O at the coherent Cu(111)–2 ML h-BN interface (one solute atom per 0.66 nm², matched at 1:1 surface cells, rotated by 0°, BN strained by 0.7% and 0.7%) was studied in RPBE+D4 (remark: the same calculation in r2SCAN missed its lab check; an idealized interface, with no sites tried inside the BN; includes a transfer of charge that parted faces wouldn't have), where its Rice-Wang embrittlement energy per solute atom, signed negative for embrittlers and positive for cohesion enhancers, solute ending up on the BN fracture surface equals 2.91 eV. Within ωB97M-V//ωB97X-D3(BJ), CHF2CFCF3⁺ formation from gas-phase CF3CHFCHF2 (e⁻ + CF3CHFCHF2 → CHF2CFCF3⁺ + H + 2e⁻) (parent molecule: 1,1,1,2,3,3-hexafluoropropane) is found to have a thermochemical onset at 0 K of 13.93 eV. Within r2SCAN+rVV10, Zr(Al) in aluminium antimonide (F-43m) (remark: the spin is unsure) is found to have a no. of unpaired e⁻ (charge +1) of 0.0, a no. of unpaired e⁻ (charge 0) of 1, a no. of unpaired e⁻ (charge -1) of 2, a local magnetic moment on the Zr atom in charge state 0, within its PAW sphere of 0.60 Bohr magnetons and a local magnetic moment on the Zr atom in charge state -1, within its PAW sphere of 0.86 Bohr magnetons. a free-standing (100) film of 6 cation layers cut from monoclinic (P21/c) Hf0.5Zr0.5O2 (Hf and Zr in alternate planes, with 1 H2O taken up on each face per 27 Å² cell) was studied in HSE06 on r2SCAN+rVV10 geometries (remark: not checked against measurements; sensitive to the arrangement of H; the k-mesh can miss a band edge), where its ionisation energy (mean of both faces) equals 7.71 eV, its mean electron affinity of the two faces equals 2.23 eV and its calculated band gap (counting any surface states) equals 5.5 eV. Within rev-vdW-DF2//r2SCAN+rVV10, the reaction Ru(tmm)(CO)3 → C7H5O3Ru* + H* (by C-H scission; Ru(tmm)(CO)3 = tricarbonyl(trimethylenemethane)ruthenium) at a full inhibitor layer of CF3COOH (bound by CF3COOH → C2O2F3* + ½ H2; 6.3 per nm²), less one molecule per cell, on bare Ru(0001) surface (1.57 nm² cell) (remark: not checked against measurements; the inhibitors move aside, over an unknown barrier) is found to have a reaction energy before product desorption, relative to the separated reactants of 0.72 eV. A surface O atom (bonded to 3 Ti; 2.5 Å below the surface's top heavy atom; one of 6 alike) of fluorinated anatase TiO2(101), with 5.2 terminal F and 5.2 bridging F per nm² was studied in r2SCAN on r2SCAN+rVV10 geometries, where its O Bader charge (ground state) equals -1.16 e and its final-state partial charge on O from Bader analysis, including the charge of the core hole equals -0.75 e. Within ωB97X-D3(BJ), gaseous TiCl4(NH3) (name: amminetetrachlorotitanium) is found to have an energy of zero-point vibrations of 1.234 eV. ZrO2 with the tetragonal P42/nmc structure (clamped to the polar phase's (001) plane at +2% biaxial strain, in its own lowest orientation) was studied in r²SCAN (remark: not checked against measurements; the tetragonal cell is distorted, and is tetragonal only on average), where its average high-frequency dielectric constant ε∞ equals 4.79. An In atom (neighbours O at 2.06, 2.15, 2.15, 2.38 and 2.40 Å; nearest metal Ga at 3.01 Å; 1.93 Å from the defect) with the most spin in its sphere at an O vacancy (charge +1; the missing O was bonded to 2 In and 1 Ga; nearest metals Ga at 1.3 Å, In at 1.9 Å, In at 2.7 Å, Ga at 3.3 Å and Zn at 3.6 Å) in amorphous InGaZnO4 of low density (5.53 g/cm³) was studied in r²SCAN (remark: a learned potential made the glass; this form is never the stable one in HSE06), where its spin-up minus spin-down s-electron count in the atomic PAW sphere equals 0.061 electrons, its p component of the local spin magnetization in the PAW sphere equals 0.058 electrons and its d spin density integrated over the atom's PAW sphere equals 0.014 electrons. PH3(ads) → PH2(ads) + H(ads) on Si-terminated tetragonal MoSi2(112) was studied in harmonic transition-state theory on r2SCAN+rVV10//rev-vdW-DF2 (remark: the same calculation in rev-vdW-DF2 missed its lab check on barriers; the saddle has no imaginary mode on a rigid slab), where its log10 kf(200 °C) in s⁻¹ equals 8.8, its log10 kf(300 °C) in s⁻¹ equals 9.2, its log10 kf(400 °C) in s⁻¹ equals 9.5, its log10 of the reverse reaction rate per site in s⁻¹ at unit coverages and 300 °C equals 1.4 and its log₁₀ of the surface reaction probability per collision from the gas phase at 300 °C equals -0.3. Within optB88-vdW//r2SCAN+rVV10, the reaction C5H7O2* + H2 → Hacac + H* at a full inhibitor layer of acetylacetone (enol) (bound by Hacac + NH2* → C5H7O2* + NH3; 3.4 per nm²) on amorphous Si3N4 with 4.3×10¹⁴ cm⁻² NH2 and 4.3×10¹⁴ cm⁻² NH (1.16 nm² cell) (remark: r2SCAN+rVV10 missed its lab check on layers' densities and losses; a higher saddle may lie on the way; its edge-sharing tetrahedra may be unusually reactive; one patch of a glass that a learned potential made; the slab has a lower form) is found to have an activation energy from the adsorbed state of 2.09 eV and an apparent barrier (transition state vs. separated reactants) of 1.98 eV. the (11-20) 180° domain wall in wurtzite AgI (the armchair inversion boundary, at -3% biaxial strain across the polar axis) was studied in r2SCAN+rVV10, where its average silver bond length within a domain equals 2.808 Å, its average length of the bonds formed by Ag at the domain boundary equals 2.844 Å and its mean bond length of Ag at the moving wall's transition state equals 2.860 Å. Within harmonic transition-state theory on rev-vdW-DF2, the reaction B2* → 2 B* on Al-terminated θ-CuAl2(001) (remark: this method missed its lab check on barriers; the saddle has no imaginary mode on a rigid slab; the surface itself rearranges; the barrier may be too low, as DFT didn't follow the whole path) is found to have a log10 kf(200 °C) in s⁻¹ of 3.4, a log10 kf(300 °C) in s⁻¹ of 5.1, a log10 kf(400 °C) in s⁻¹ of 6.3 and a log10 of the reverse reaction rate per site in s⁻¹ at unit coverages and 300 °C of 6.3. Within RPBE-D3//r2SCAN+rVV10, MgCp2 adsorbed on α-cristobalite SiO2(101) with 4.9 single silanols per nm² (coverage 0.61 per nm², intact) (remark: the same calculation in r2SCAN+rVV10 missed its lab check; partly dissociated, with a bond stretched by over 18%) is found to have a binding energy to the surface (negative if bound) of -0.77 eV. Within LC-ωPBE-D3(BJ)/SMD//B3LYP-D4, OH⁻ attack on SiCl(OH)2-Cl in water leading to Si–Cl cleavage (3 further explicit waters, etchant at 1 mol/L, direct path with no adduct) (remark: this method missed its lab check) is found to have a ΔGRC relative to isolated reactants (T = 25 °C) of -34.9 kJ/mol, a free-energy barrier from the separated reactants at 25 °C for forming Si–O and breaking Si–Cl with 3 H transfers of 16.1 kJ/mol and a Gibbs energy ΔG of the post-reactive complex relative to the reactants at infinite separation (25 °C) of -122.1 kJ/mol. Pca2_1 Hf0.5Zr0.5O2:(Y,Ga) with 3.12% Y and 3.12% Ga on the cation sublattice and 1.56% charge-compensating V_O on the O sublattice (stress-free, one quasi-random Hf15Zr15YGaO63 cell, uniform polarization reversal with oxygen crossing the cation planes, through Pbcm) was studied in r2SCAN+rVV10 (remark: this method missed its lab check; real films switch at far lower fields), where its ideal coercive field from the steepest point of the switching energy profile, forward equals 15.1 MV/cm and its intrinsic coercive field from max. dE/dP along the path, backward switching equals 14.6 MV/cm.